Task: estimate the r2SCAN+rVV10 shifted to the HSE06 gap result for tetragonal K4TlCl5 [I4/m].
Answer: refractive index at 589 nm (across c) 1.69 and refractive index at 589 nm (along c) 1.72

Task: estimate the r2SCAN+U shifted to the HSE06 gap result for monoclinic Sr2FeSbO6 [C2/m].
Answer: refractive index at 589 nm (at 59° from b) 2.07, refractive index at 589 nm (at 43° from b) 2.07 and refractive index at 589 nm (at 27° from c) 2.09

Q: What does r2SCAN+rVV10 shifted to the HSE06 gap give for trigonal CsNaRhCl6 [P312]?
A: The refractive index at 589 nm (across c) is 1.80 and the refractive index at 589 nm (along c) is 2.04.

Task: estimate the r2SCAN+rVV10 shifted to the HSE06 gap result for rhombohedral Hg3TiO2F6 [R-3m].
Answer: refractive index at 589 nm (across c) 2.01 and refractive index at 589 nm (along c) 1.76

Q: What does r2SCAN+rVV10 shifted to the HSE06 gap give for monoclinic Rb3Pb2NpS6 [C2/m]?
A: The refractive index at 589 nm (nearly perpendicular to the ab plane) is 2.49, the refractive index at 589 nm (at 25° from a) is 2.82 and the refractive index at 589 nm (at 23° from b) is 2.91.

Q: What does r2SCAN shifted to the HSE06 gap give for Ca3MoO6 [R-3]?
A: The refractive index at 589 nm (across c) is 2.13 and the refractive index at 589 nm (along c) is 2.10.

Q: What does r2SCAN+rVV10 shifted to the HSE06 gap give for triclinic C3H6K2N10O4 [P-1]?
A: The refractive index at 589 nm (at 18° from a) is 1.48, the refractive index at 589 nm (at 37° from b) is 1.82 and the refractive index at 589 nm (at 13° from c) is 1.99.

Task: estimate the r2SCAN+rVV10 shifted to the HSE06 gap result for monoclinic Ca4Se3Cl2 [C2/m].
Answer: refractive index at 589 nm (at 56° from c) 2.02, refractive index at 589 nm (at 23° from a) 2.10 and refractive index at 589 nm (along b) 2.12